Computed values

DFT-r2SCAN gives Cd2Ta2O7 (space group C2/m) an enthalpy of formation of -2.43 eV/atom.